cubic Cd3Ga2Ge3O12 (Ia-3d) by an independent-particle absorption spectrum (r2SCAN, shifted to HSE06's gap) (remark: 0.68 eV above the gap) => photon energy at which the absorption coefficient reaches 1 μm⁻¹ 4.42 eV
tetragonal Ag2CuAsS4 (I-4) by r2SCAN with independent particles and HSE06's gap, where absorption reaches 1 per μm => photon energy at which the absorption coefficient reaches 1 μm⁻¹ 1.57 eV
Ga2Te5 (C2/m), gap: own, wavelength: 589, thickness: 500 by r2SCAN+rVV10 with independent particles and r2SCAN+rVV10's gap, where absorption reaches 1 per μm (remark: by direct transitions alone, 0.40 eV above the indirect gap) => photon energy at which the absorption coefficient reaches 1 μm⁻¹ 0.93 eV
orthorhombic Sb3AsS6 (Pmc2_1) by r2SCAN with independent particles and HSE06's gap, where absorption reaches 1 per μm (remark: by direct transitions alone, 0.20 eV above the indirect gap) => photon energy at which the absorption coefficient reaches 1 μm⁻¹ 1.57 eV
monoclinic strontium yttrium niobate (Sr2YNbO6) (P2_1/c), gap: HSE06, wavelength: 589, thickness: 500 by r2SCAN with independent particles and HSE06's gap, where absorption reaches 1 per μm (remark: by direct transitions alone, 0.20 eV above the indirect gap) => photon energy at which the absorption coefficient reaches 1 μm⁻¹ 5.12 eV
chalcopyrite zinc germanium phosphide (I-42d) by r2SCAN with independent particles and HSE06's gap, where absorption reaches 1 per μm (remark: by direct transitions alone, 0.41 eV above the indirect gap) => photon energy at which the absorption coefficient reaches 1 μm⁻¹ 2.34 eV
monoclinic Mg2CdTe3 (Cc), gap: HSE06, wavelength: 589, thickness: 30 by r2SCAN with independent particles and HSE06's gap, where absorption reaches 1 per μm => photon energy at which the absorption coefficient reaches 1 μm⁻¹ 2.74 eV
triclinic K2Cu3Ge5O14 (P-1) by r2SCAN+U with independent particles and r2SCAN+U's gap, where absorption reaches 1 per μm => photon energy at which the absorption coefficient reaches 1 μm⁻¹ 2.39 eV
orthorhombic In2AlN3 (Cmc2_1) by r2SCAN+rVV10 with independent particles and HSE06's gap, where absorption reaches 1 per μm => photon energy at which the absorption coefficient reaches 1 μm⁻¹ 2.13 eV
orthorhombic Cs2IrOCl5 (Cmcm), gap: HSE06, wavelength: 589, thickness: 500 by r2SCAN with independent particles and HSE06's gap, where absorption reaches 1 per μm => photon energy at which the absorption coefficient reaches 1 μm⁻¹ 2.97 eV
spinel nickel germanate by r2SCAN+U with independent particles and r2SCAN+U's gap, where absorption reaches 1 per μm (remark: 0.94 eV above the gap) => photon energy at which the absorption coefficient reaches 1 μm⁻¹ 3.76 eV
In4Se3 (Pnnm) by r2SCAN with independent particles and HSE06's gap, where absorption reaches 1 per μm => photon energy at which the absorption coefficient reaches 1 μm⁻¹ 0.64 eV